Pt₃Te₂ [R3̄m] by DFT (r2SCAN) => transport spin polarization (negative if minority spins dominate) 0.0 %, smallest principal plasma frequency 4.54 eV, highest Drude plasma frequency along any direction 6.13 eV, ρλ figure of merit 11.6 10⁻¹⁶ Ω m², ρλ along the best axis 10.1 10⁻¹⁶ Ω m², ρ0λ along the worst transport axis 16.4 10⁻¹⁶ Ω m²
Na₂PbMgO₄ [P2/m] by DFT (r2SCAN) => formation energy -1.83 eV/atom